Relaxed structures from a DFT study of Pt on Hf's site at the I2 stacking fault on (0001) in Hf (P63/mmc)

They can include metastable forms and reference structures, such as a clean host or a free molecule. Learned potentials proposed many of the starting structures, and made any amorphous part.

A guest at one site (Hf119Pt), relaxed in r2SCAN:
120
Lattice="9.5955 -5.54 0 0 11.08 0 -1.5993 -0.9233 25.3368" pbc="T T T"
Hf 6.4 -3.694 2.478
Hf 1.596 -0.921 2.483
Hf 4.797 -0.919 2.488
Hf 7.995 -0.926 2.488
Hf 0.001 1.842 2.483
Hf 3.197 1.846 2.478
Hf 6.402 1.846 2.487
Hf 1.602 4.614 2.488
Hf 4.8 4.621 2.487
Hf 8.001 4.619 2.483
Hf 0.001 7.389 2.478
Hf 3.195 7.387 2.488
Hf 4.797 -2.771 4.995
Hf 8.007 -2.774 5.01
Hf 3.188 -0.007 5.011
Hf 6.397 -0.001 5.015
Hf 1.588 2.765 5.011
Hf 4.797 2.769 4.995
Hf 7.994 2.782 5.009
Hf -0.001 5.539 4.995
Hf 3.198 5.54 5.015
Hf 6.406 5.532 5.009
Hf 1.601 8.321 5.01
Hf -0.001 -0.001 5.065
Hf 6.369 -3.677 7.511
Hf 4.783 -0.922 7.547
Hf 8.003 -0.937 7.547
Hf 3.227 1.863 7.51
Hf 6.406 1.859 7.546
Hf 1.593 4.603 7.547
Hf 4.813 4.618 7.546
Hf 0 7.354 7.511
Hf 3.19 7.399 7.547
Hf 1.555 -0.897 7.568
Hf 0 1.795 7.568
Hf 8.041 4.642 7.568
Hf 4.784 -2.763 10.084
Hf 7.994 -2.781 10.056
Hf 3.185 0.005 10.057
Hf 6.396 0 10.071
Hf 1.597 2.755 10.057
Hf 4.81 2.777 10.084
Hf 8.006 2.776 10.055
Hf -0.001 5.525 10.084
Hf 3.198 5.539 10.071
Hf 6.407 5.546 10.055
Hf 1.588 8.313 10.056
Pt -0.008 -0.004 10.301
Hf 8.012 -4.624 12.599
Hf 6.437 -1.864 12.617
Hf 1.589 0.917 12.603
Hf 4.763 0.899 12.617
Hf 7.995 0.968 12.616
Hf 3.16 3.675 12.617
Hf 4.835 6.44 12.616
Hf 1.604 6.506 12.617
Hf 0.002 9.251 12.599
Hf 3.248 -1.874 12.661
Hf 0.001 3.75 12.661
Hf 6.349 3.666 12.661
Hf 1.594 -0.92 15.13
Hf 0 1.84 15.13
Hf 8.001 4.62 15.128
Hf 6.411 -3.701 15.15
Hf 4.807 -0.926 15.179
Hf 7.993 -0.915 15.179
Hf 3.183 1.838 15.151
Hf 6.391 1.839 15.179
Hf 1.602 4.625 15.179
Hf 4.788 4.615 15.179
Hf 0 7.403 15.15
Hf 3.204 7.38 15.179
Hf 8 -4.618 17.704
Hf 3.195 -1.842 17.711
Hf 6.396 -1.848 17.708
Hf 1.597 0.922 17.704
Hf 4.799 0.925 17.708
Hf 7.999 0.924 17.707
Hf 0.002 3.688 17.711
Hf 3.201 3.694 17.708
Hf 6.404 3.697 17.712
Hf 1.598 6.463 17.708
Hf 4.799 6.465 17.707
Hf 0.001 9.237 17.704
Hf 6.397 -3.694 20.227
Hf 1.598 -0.923 20.225
Hf 4.797 -0.924 20.232
Hf 7.996 -0.925 20.229
Hf 0 1.845 20.225
Hf 3.195 1.845 20.225
Hf 6.396 1.847 20.23
Hf 1.598 4.617 20.232
Hf 4.798 4.616 20.23
Hf 7.997 4.617 20.224
Hf -0.001 7.387 20.227
Hf 3.197 7.387 20.229
Hf 7.996 -4.616 22.763
Hf 3.199 -1.846 22.765
Hf 6.398 -1.846 22.764
Hf 1.601 0.924 22.761
Hf 4.798 0.924 22.764
Hf 7.997 0.923 22.761
Hf 0.001 3.693 22.765
Hf 3.199 3.694 22.764
Hf 6.399 3.695 22.764
Hf 1.6 6.464 22.764
Hf 4.798 6.464 22.761
Hf 0 9.233 22.763
Hf 6.396 -3.694 25.288
Hf 1.599 -0.923 25.288
Hf 4.798 -0.924 25.291
Hf 7.995 -0.924 25.286
Hf 0 1.846 25.288
Hf 3.198 1.846 25.286
Hf 6.396 1.847 25.288
Hf 1.599 4.617 25.291
Hf 4.798 4.616 25.288
Hf 7.996 4.616 25.292
Hf -0.001 7.386 25.288
Hf 3.197 7.386 25.286

A guest at one site (Hf119Pt), relaxed in r2SCAN:
120
Lattice="9.5955 -5.54 0 0 11.08 0 -1.5993 -0.9233 25.3368" pbc="T T T"
Hf 6.399 -3.692 2.496
Hf 1.615 -0.915 2.496
Hf 4.784 -0.915 2.495
Hf 7.999 -0.923 2.479
Hf 0.015 1.857 2.496
Hf 6.385 1.857 2.495
Hf 1.599 4.601 2.495
Hf 4.801 4.601 2.495
Hf 7.997 4.617 2.478
Hf 0.002 7.387 2.496
Hf 3.2 7.389 2.479
Hf 3.2 1.847 2.56
Hf 4.799 -2.754 5.006
Hf 8.009 -2.78 5.006
Hf -0.034 -0.02 4.982
Hf 6.43 -0.019 4.982
Hf 7.982 2.76 5.005
Hf 0.014 5.533 5.006
Hf 6.381 5.533 5.005
Hf 3.198 5.578 4.982
Hf 1.597 8.326 5.006
Hf 3.198 0.049 5.07
Hf 1.641 2.745 5.07
Hf 4.755 2.745 5.07
Hf 6.398 -3.693 7.534
Hf 8.049 -0.953 7.538
Hf 1.543 -0.88 7.519
Hf 4.855 -0.882 7.519
Hf 0.009 1.777 7.519
Hf 6.388 1.776 7.519
Hf 1.664 4.646 7.519
Hf 4.732 4.644 7.519
Hf 7.945 4.587 7.537
Hf 0.001 7.387 7.534
Hf 3.199 7.447 7.538
Pt 3.197 1.846 7.704
Hf 3.198 0.016 9.981
Hf 1.612 2.762 9.981
Hf 4.784 2.762 9.982
Hf 8.019 -2.801 10.066
Hf 4.812 -2.735 10.067
Hf -0.055 -0.032 10.079
Hf 6.45 -0.033 10.079
Hf 7.97 2.739 10.066
Hf 0.037 5.534 10.067
Hf 6.357 5.533 10.066
Hf 3.197 5.602 10.079
Hf 1.584 8.345 10.066
Hf 7.986 -4.617 12.645
Hf 6.402 -1.855 12.646
Hf 3.198 -1.822 12.592
Hf 1.607 0.928 12.569
Hf 4.791 0.927 12.57
Hf 8.007 0.923 12.646
Hf 0.021 3.681 12.592
Hf 3.198 3.685 12.57
Hf 6.376 3.681 12.593
Hf 1.595 6.472 12.646
Hf 4.803 6.472 12.646
Hf -0.006 9.224 12.645
Hf 3.198 1.846 15.144
Hf 6.396 -3.694 15.19
Hf 1.6 -0.918 15.164
Hf 4.794 -0.918 15.164
Hf 8.008 -0.931 15.176
Hf 0.005 1.845 15.164
Hf 6.39 1.845 15.164
Hf 1.602 4.611 15.164
Hf 4.792 4.611 15.164
Hf 7.983 4.609 15.175
Hf -0.001 7.386 15.19
Hf 3.198 7.401 15.176
Hf 8 -4.617 17.713
Hf 3.199 -1.845 17.706
Hf 6.397 -1.843 17.713
Hf 1.603 0.925 17.701
Hf 4.796 0.926 17.703
Hf 7.994 0.923 17.714
Hf 0.002 3.693 17.706
Hf 3.2 3.691 17.703
Hf 6.396 3.693 17.706
Hf 1.602 6.461 17.713
Hf 4.796 6.461 17.714
Hf 0.002 9.237 17.713
Hf 6.396 -3.694 20.238
Hf 1.599 -0.922 20.233
Hf 4.798 -0.922 20.233
Hf 7.996 -0.925 20.237
Hf 0.001 1.845 20.233
Hf 3.198 1.846 20.232
Hf 6.395 1.845 20.234
Hf 1.6 4.616 20.233
Hf 4.795 4.615 20.234
Hf 7.995 4.616 20.235
Hf -0.001 7.386 20.238
Hf 3.197 7.387 20.237
Hf 7.999 -4.615 22.771
Hf 3.198 -1.845 22.77
Hf 6.397 -1.846 22.769
Hf 1.601 0.924 22.774
Hf 4.797 0.926 22.77
Hf 7.997 0.924 22.773
Hf 0.001 3.692 22.77
Hf 3.2 3.691 22.77
Hf 6.4 3.695 22.768
Hf 1.6 6.463 22.769
Hf 4.799 6.463 22.773
Hf 0.003 9.235 22.771
Hf 3.2 -3.69 25.295
Hf 6.399 -3.697 25.295
Hf -1.597 -0.922 25.291
Hf 1.599 -0.918 25.299
Hf 4.795 -0.922 25.291
Hf 0.005 1.844 25.299
Hf 3.193 1.844 25.3
Hf 6.394 1.843 25.295
Hf -1.595 4.616 25.295
Hf 1.599 4.614 25.291
Hf 4.793 4.616 25.295
Hf -0.002 7.39 25.295

A guest at one site (Hf119Pt), relaxed in r2SCAN:
120
Lattice="9.5955 -5.54 0 0 11.08 0 -1.5993 -0.9233 25.3368" pbc="T T T"
Hf 3.197 0.047 0.007
Hf 1.639 2.745 0.007
Hf 4.757 2.746 0.006
Hf 6.398 -3.692 2.475
Hf 1.555 -0.87 2.475
Hf 4.844 -0.871 2.475
Hf 8.039 -0.946 2.474
Hf 0.024 1.782 2.475
Pt 3.201 1.848 2.485
Hf 6.373 1.781 2.475
Hf 1.668 4.63 2.475
Hf 4.729 4.629 2.475
Hf 7.955 4.593 2.473
Hf 0.001 7.387 2.475
Hf 3.2 7.435 2.474
Hf 3.198 0.047 4.933
Hf 1.639 2.746 4.933
Hf 4.757 2.746 4.934
Hf 8.014 -2.786 4.981
Hf 4.801 -2.746 4.982
Hf -0.036 -0.021 5.005
Hf 6.431 -0.021 5.006
Hf 7.976 2.753 4.981
Hf 0.022 5.531 4.982
Hf 6.372 5.531 4.981
Hf 3.197 5.58 5.006
Hf 1.594 8.333 4.981
Hf 3.198 1.846 7.437
Hf 6.398 -3.693 7.507
Hf 1.613 -0.916 7.512
Hf 4.785 -0.916 7.513
Hf 7.997 -0.923 7.522
Hf 0.013 1.855 7.512
Hf 6.386 1.855 7.513
Hf 1.599 4.602 7.513
Hf 4.799 4.603 7.513
Hf 7.995 4.616 7.521
Hf 0.001 7.387 7.507
Hf 3.199 7.388 7.522
Hf 4.799 -2.771 10.061
Hf 7.994 -2.771 10.061
Hf -0.003 -0.002 10.065
Hf 3.198 0 10.062
Hf 6.401 -0.002 10.066
Hf 1.599 2.769 10.062
Hf 4.798 2.77 10.061
Hf 7.997 2.768 10.061
Hf 0 5.542 10.061
Hf 3.198 5.544 10.066
Hf 6.396 5.541 10.061
Hf 1.597 8.309 10.061
Hf 7.997 -4.616 12.633
Hf 3.198 -1.843 12.631
Hf 6.397 -1.846 12.632
Hf 1.6 0.924 12.63
Hf 4.798 0.924 12.631
Hf 7.996 0.924 12.634
Hf 0.003 3.692 12.631
Hf 3.199 3.694 12.631
Hf 6.395 3.692 12.631
Hf 1.599 6.463 12.632
Hf 4.798 6.463 12.634
Hf 0.001 9.234 12.633
Hf 6.396 -3.694 15.184
Hf 1.599 -0.924 15.182
Hf 4.796 -0.924 15.18
Hf 7.995 -0.924 15.184
Hf -0.001 1.847 15.182
Hf 3.198 1.847 15.18
Hf 6.396 1.846 15.183
Hf 1.598 4.616 15.18
Hf 4.796 4.616 15.183
Hf 7.996 4.616 15.182
Hf -0.001 7.386 15.184
Hf 3.198 7.386 15.184
Hf 7.998 -4.616 17.725
Hf 3.198 -1.846 17.725
Hf 6.398 -1.846 17.722
Hf 1.601 0.924 17.729
Hf 4.798 0.925 17.724
Hf 7.998 0.924 17.727
Hf 0 3.693 17.725
Hf 3.2 3.693 17.724
Hf 6.399 3.695 17.722
Hf 1.601 6.463 17.722
Hf 4.799 6.464 17.727
Hf 0.001 9.234 17.725
Hf 6.398 -3.695 20.248
Hf 1.599 -0.918 20.248
Hf 4.797 -0.924 20.243
Hf 7.997 -0.924 20.249
Hf 0.004 1.844 20.248
Hf 3.193 1.844 20.248
Hf 6.395 1.845 20.248
Hf 1.598 4.617 20.243
Hf 4.795 4.616 20.248
Hf 7.995 4.616 20.244
Hf -0.001 7.388 20.248
Hf 3.198 7.388 20.249
Hf 8.01 -4.607 22.78
Hf 3.185 -1.839 22.78
Hf 6.4 -1.847 22.772
Hf 4.786 0.933 22.78
Hf 7.998 0.924 22.788
Hf 0 3.678 22.78
Hf 3.201 3.679 22.78
Hf 6.397 3.693 22.772
Hf 1.6 6.466 22.772
Hf 4.799 6.464 22.788
Hf 0.015 9.241 22.78
Hf 1.599 0.923 22.851
Hf 3.204 -3.666 25.297
Hf 6.417 -3.712 25.297
Hf 4.829 -0.942 25.271
Hf 6.376 1.827 25.298
Hf -1.573 4.608 25.297
Hf 4.77 4.608 25.298
Hf 7.963 4.597 25.271
Hf 1.599 4.653 25.271
Hf -0.006 7.413 25.297

A guest at one site (Hf119Pt), relaxed in r2SCAN:
120
Lattice="9.5955 -5.54 0 0 11.08 0 -1.5993 -0.9233 25.3368" pbc="T T T"
Hf 1.56 -0.899 2.416
Hf 0.001 1.801 2.416
Hf 8.038 4.641 2.416
Hf 6.365 -3.674 2.487
Hf 4.779 -0.906 2.462
Hf 7.992 -0.948 2.462
Hf 3.233 1.867 2.487
Hf 6.423 1.856 2.462
Hf 1.605 4.592 2.462
Hf 4.819 4.635 2.462
Hf 0.001 7.349 2.487
Hf 3.175 7.396 2.462
Hf 0 0 4.906
Hf 4.795 -2.77 4.986
Hf 8.008 -2.777 4.978
Hf 3.186 -0.008 4.977
Hf 6.396 -0.001 4.971
Hf 1.586 2.763 4.977
Hf 4.798 2.77 4.986
Hf 7.994 2.783 4.977
Hf -0.001 5.537 4.986
Hf 3.197 5.539 4.971
Hf 6.407 5.532 4.977
Hf 1.599 8.324 4.978
Hf 6.397 -3.692 7.522
Hf 1.597 -0.921 7.517
Hf 4.798 -0.922 7.517
Hf 7.997 -0.924 7.518
Hf 0.001 1.844 7.517
Hf 3.2 1.848 7.522
Hf 6.399 1.848 7.518
Hf 1.601 4.616 7.517
Hf 4.8 4.618 7.518
Hf 8 4.619 7.517
Hf 0.001 7.386 7.522
Hf 3.198 7.388 7.518
Hf 4.799 -2.77 10.07
Hf 7.996 -2.771 10.067
Hf -0.001 -0.001 10.057
Hf 3.198 0 10.066
Hf 6.396 -0.001 10.065
Hf 1.599 2.769 10.066
Hf 4.795 2.768 10.069
Hf 7.996 2.77 10.066
Hf 0 5.541 10.07
Hf 3.197 5.54 10.065
Hf 6.397 5.539 10.066
Hf 1.599 8.31 10.067
Hf 7.997 -4.618 12.638
Hf 3.2 -1.847 12.64
Hf 6.397 -1.845 12.64
Hf 1.599 0.923 12.636
Hf 4.798 0.923 12.639
Hf 7.996 0.923 12.636
Hf 0 3.695 12.64
Hf 3.198 3.694 12.639
Hf 6.397 3.693 12.639
Hf 1.6 6.463 12.64
Hf 4.797 6.463 12.636
Hf -0.001 9.234 12.638
Hf 6.397 -3.696 15.188
Hf 1.596 -0.924 15.189
Hf 4.797 -0.924 15.192
Hf 7.995 -0.922 15.187
Hf -0.002 1.844 15.189
Hf 3.197 1.846 15.187
Hf 6.396 1.846 15.189
Hf 1.598 4.616 15.192
Hf 4.797 4.616 15.189
Hf 7.995 4.616 15.194
Hf -0.002 7.388 15.188
Hf 3.199 7.385 15.187
Hf 7.997 -4.622 17.731
Hf 3.198 -1.845 17.73
Hf 6.397 -1.849 17.73
Hf 1.6 0.924 17.725
Hf 4.8 0.924 17.73
Hf 7.997 0.923 17.724
Hf 0.001 3.692 17.73
Hf 3.2 3.695 17.73
Hf 6.402 3.696 17.731
Hf 1.598 6.464 17.73
Hf 4.798 6.464 17.724
Hf -0.005 9.236 17.731
Hf 7.995 -0.925 20.243
Hf 3.199 1.847 20.244
Hf 3.196 7.387 20.243
Hf 6.409 -3.701 20.251
Hf 1.586 -0.931 20.251
Hf 4.797 -0.924 20.26
Hf -0.013 1.839 20.251
Hf 6.396 1.861 20.251
Hf 1.598 4.616 20.26
Hf 4.81 4.608 20.251
Hf 7.996 4.616 20.324
Hf 0 7.401 20.251
Hf 7.996 -4.664 22.823
Hf 6.393 -1.873 22.777
Hf 3.179 -1.829 22.778
Hf 1.633 0.943 22.751
Hf 4.824 0.933 22.778
Hf 7.997 0.885 22.75
Hf 0.006 3.668 22.778
Hf 3.22 3.712 22.778
Hf 6.439 3.718 22.824
Hf 1.575 6.473 22.777
Hf 4.766 6.483 22.75
Hf -0.041 9.257 22.823
Hf 6.353 -3.747 25.284
Hf 7.995 -0.97 25.283
Pt -1.596 -0.921 25.295
Hf 1.573 -0.86 25.284
Hf 4.797 -0.924 25.284
Hf 0.042 1.792 25.284
Hf 6.466 1.837 25.284
Hf 3.238 1.87 25.284
Hf 1.598 4.616 25.284
Hf 4.824 4.681 25.284
Hf -0.068 7.376 25.284
Hf 3.157 7.409 25.283
